Computed values

compound; space group; system; method; result
Ir; Fm-3m, cubic; foreign Ru atom on the (111) crystal face, surface: vicinal (332) (unreconstructed), step: B (close-packed, triangular microfacet), terrace width: 12.5 Å, line density: 1 Ru/8.1 Å of step, site: substitutional Ru_Ir (top layer, step foot); RPBE on rescaled PBEsol geometries; magnetic moment of Ru 0.0 μB
NbB2; P6/mmm; added Ru atom, having taken the site of one B, which it pushed off; DFT-r2SCAN; "magnetic moment of Ru 0 μB; relaxation volume 23.5 Å³; shortest Ru-B distance 1.99 Å"
W; Im-3m; solute Ru on the (110) surface, unreconstructed, with the step along [1-11], on the vicinal (5 4 -1) surface with terraces 11.6 Å wide, one Ru per 8.2 Å of step, with Ru in place of a top-layer W atom in the terrace's middle; r2SCAN+rVV10 on rescaled PBEsol geometries; magnetic moment of Ru 0.0 μB